DFT-r2SCAN gives hexagonal Zr3ZnC2 (P63/mmc) a ΔH_f of -0.75 eV/atom.
r2SCAN shifted to the HSE06 gap gives γ-Y2Si2O7 (P21/c) an index of refraction at 589 nm along a principal axis tilted 10° from a of 1.70, a 589 nm index of refraction with vibration direction nearly normal to (001) of 1.74 and a refractive index n_b at 589 nm of 1.75. Measurements on Y2Si2O7 (phase not stated) find a refractive index of 1.744 (at 589 nm, greatest principal value).
DFT-r2SCAN predicts that orthorhombic Ti2IrPd5 (Pbam) has an occupation n_3d per Ti atom of 2.7, a mean energy of the filled titanium 3d states measured from the Fermi level of -2.64 eV, an occupation n_5d per Ir atom of 8.0, a mean energy of the filled iridium 5d states measured from the Fermi level of -2.95 eV, an occupation n_4d per Pd atom of 9.2 and a mean energy of the filled palladium 4d states measured from the Fermi level of -3.32 eV.
r2SCAN+rVV10 gives triclinic C18H20MnN4O6S2 (P-1) an elastic constant C24 of 24.2 GPa, an elastic constant C25 of -13.6 GPa, an elastic constant C26 of -17.1 GPa, an elastic constant C34 of 13.1 GPa, an elastic constant C35 of -5.5 GPa and an elastic constant C36 of -7.1 GPa.
DFT-r2SCAN gives hexagonal YPt3Zn2 (P63/mmc) a N_4d(E_F) of Y in states/(eV·Y atom) of 0.50, a N_5d(E_F) of Pt in states/(eV·Pt atom) of 0.19 and a N_3d(E_F) of Zn in states/(eV·Zn atom) of 0.012.
r2SCAN+rVV10 predicts that monoclinic UTe2Br (C2/m) has a net spin moment of 0.00 μB/atom.
DFT-r2SCAN gives tetragonal Pt5Cu4Ga (P4/mmm) an unscreened Drude plasma energy of 6.37 eV, a lowest of the three principal unscreened plasma energies of 5.88 eV, a −ε′/ε″ (633 nm) of 0.38, an α_s (opaque sample) of 33 %, a VLT (10 nm film) of 27 % and a hyperbolic bandwidth of 0.00 eV.
DFT-r2SCAN gives monoclinic CaZrSi6O15·2H2O (C2/m) an E_hull of 8 meV per atom, a crystal binding energy relative to isolated atoms of 5.95 eV/atom and a crystallographic density D_x of 2.56 g/cc.
r2SCAN+rVV10 gives LaSn2S4 (Cmcm) a calculated fundamental gap including spin–orbit effects of 0.00 eV.
r2SCAN+rVV10 gives P5N5Br10 (P-1) a ΔH_f of -0.41 eV/atom.
r2SCAN+rVV10 shifted to the HSE06 gap predicts that monoclinic RbCe2SbS8 (Cm) has a refractive index n for 589 nm light polarised normal to (001) of 2.90, a refractive index along the a axis at 589 nm of 3.53 and a refractive index n_b at 589 nm of 3.76.
r2SCAN+rVV10 gives monoclinic C4H6Cl2CuN2O2 (Pc) a ΔH_f of -0.50 eV/atom.
DFT-r2SCAN gives monoclinic CuAgAl (C2/m) a density of states at the Fermi energy of 0.24 per eV per atom.
r2SCAN+rVV10 predicts that orthorhombic Y7BiP5 (Cmcm) has an electronic density of states N(E_F) with SO coupling of 0.29 per eV per atom.
DFT-r2SCAN predicts that tetragonal CoNiPt2 (P4/mmm) has a small-sphere absorption in water over the 400–700 nm range of 12 μm²/μm³ and a small-sphere absorption in water over the 700–1350 nm range of 3.9 μm²/μm³.
DFT-r2SCAN gives orthorhombic Zr3CoCu2 (Cmmm) an elastic constant C44 of 55.0 GPa, an elastic constant C55 of 52.9 GPa and an elastic constant C66 of 32.0 GPa.
DFT-r2SCAN predicts that AgAu14Ga (Amm2) has a (ρλ)_max (worst transport axis) of 13.4 ×10⁻¹⁶ Ω m².
DFT-r2SCAN predicts that Sc6P2Se3S (C2/m) has a real part of the relative permittivity at 633 nm of 1.4 and a dielectric loss factor ε″ at 633 nm wavelength of 4.3.
DFT-HSE06 gives rhombohedral Sc8ZrN6 (R-3) a calculated energy band gap of 0.00 eV.
r2SCAN+rVV10 gives hexagonal SrPdSb (P63/mmc) a shear elastic modulus of 24.1 GPa, an elastic modulus (E) of 64.0 GPa, a ν of 0.33, a crystallographic density D_x of 6.49 g/cc, a bulk modulus of elasticity of 56.3 GPa and a universal anisotropy index A^U of 0.63.
DFT-r2SCAN predicts that hexagonal Ti6CrSb2 (P-62m) has a V/N of 17.8 Å³ per atom.
DFT-r2SCAN gives monoclinic Mg2MnPd3 (C2/m) a plasma frequency ω_p of 4.19 eV, a √⟨v_F²⟩ of 5.93 ×10⁵ m/s, a ρ_0λ product of 18.2 ×10⁻¹⁶ Ω m², a minimum plasma frequency of 3.72 eV, a largest principal value of ω_p of 4.68 eV and a ρλ product along the best axis of 15.2 ×10⁻¹⁶ Ω m².
DFT-r2SCAN predicts that monoclinic Ac5Os2O12 (C2/m) has a ΔH_f of -2.82 eV/atom.
DFT-r2SCAN predicts that tetragonal V4FePt5 (P4/mmm) has a net spin moment of 0.00 μB/atom.
r2SCAN+rVV10 gives monoclinic BaAs2S4 (Cc) a ΔH_f of -0.85 eV/atom.
r2SCAN+rVV10 gives monoclinic DyI3 (C2/m) a conduction-band mass along the layers of 0.72 m_e, an electron effective mass for density of states calculations of 1.0 m_e, an effective density of states in the conduction band at 300 K of 2.6e+19 per cm³, an energy of the next conduction band above the lowest one of 0.22 eV, a valence-band hole effective mass of 1.3 m_e and an in-plane effective mass of holes of 2.3 m_e.
r2SCAN+SOC gives orthorhombic MnGa2MoO8 (Cmmm) a magnetic anisotropy constant K of 0.066 MJ/m³ and a magnetocrystalline energy of 0.050 meV per magnetic atom.
r2SCAN+rVV10 predicts that hexagonal Ba3AsP2 (P-62m) has an electron effective mass for density of states calculations of 0.50 m_e, an effective density of states in the conduction band at 300 K of 8.9e+18 per cm³, an energy of the next conduction band above the lowest one of 0.23 eV, a valence-band hole effective mass of 1.5 m_e, a density of states effective mass of holes of 2.7 m_e and a valence band effective density of states N_v at 300 K of 1.1e+20 per cm³.
r2SCAN+U predicts that tetragonal CaMg14MnO16 (P4/mmm) has a ΔE to next VB (same spin) of 0.01 eV.
DFT-r2SCAN gives orthorhombic Ag3Ga5 (Imm2) a small-sphere absorption in water over the 400–700 nm range of 7.5 μm²/μm³ and a small-sphere absorption in water over the 700–1350 nm range of 1.7 μm²/μm³.
DFT-HSE06 predicts that rhombohedral Y3VO6 (R-3) has a calculated smallest direct gap of 3.11 eV.
DFT-r2SCAN gives monoclinic BaTi(AsO4)2 (C2/m) a band gap pressure coefficient of 12.3 meV/GPa, a calculated volumetric deformation potential of the energy gap of -0.61 eV, a calculated volume deformation potential of the minimum direct band gap of -0.79 eV and a bulk modulus of elasticity of 49.2 GPa.